We ran OFR2 on a neutral Sb vacancy defect in Rh2 Sb1 (Pnma, orthorhombic) (24-atom supercell) and found that its density of states within about 0.4 eV of the Fermi energy is 0.858 states/eV per atom.

When neutral Co on the Fe site (site 4 of 5) in Co3 Fe5 Pt8 (Pm, monoclinic) (32-atom supercell) is calculated with hybrid DFT (HSE06), the density of states within about 0.4 eV of the Fermi energy is 0.312 states/eV per atom, the spin polarization around the Fermi energy is -29.49 %, the net spin magnetization integrated over the cell is 50.76 Bohr magnetons and the largest single-site spin moment (m_max) is 3.574 Bohr magnetons.

We ran hybrid DFT (HSE06) on a Sn-on-Si substitution in La1 Mg1 Rh1 Si2 (I4̄m2, tetragonal) (on 1 of 10 sublattice sites) and found that its density of states within about 0.4 eV of the Fermi energy is 0.344 states/eV per atom.

We ran DFT (LDA) on a Pb-on-In substitution in Au1 Ca1 In1 (Pnma, orthorhombic) (dopant: Pb, 12.5%) and found that its density of states within about 0.4 eV of the Fermi energy is 0.470 states/eV per atom.

When Ni3 Pt1 Si4 (P2₁/m, monoclinic) is calculated with hybrid DFT (HSE06), the density of states within about 0.4 eV of the Fermi energy is 0.210 states/eV per atom.

When neutral Al on the Ti site (site 2 of 2) in ordered Ti₂Ga₀.₅Al₀.₅N (P6̄m2, hexagonal) (32-atom supercell) is calculated with MS1, the density of states within about 0.4 eV of the Fermi energy is 0.391 states/eV per atom.

We ran r2SCAN+SOC on B4 Hf1 Ir3 (P3̄, trigonal) and found that its density of states within about 0.4 eV of the Fermi energy is 0.253 states/eV per atom.

We ran hybrid DFT (HSE06) on a Sn-on-Ni substitution in Ni1 Ti2 (Fd3̄m, cubic) (on 1 of 8 sublattice sites) and found that its density of states within about 0.4 eV of the Fermi energy is 0.572 states/eV per atom.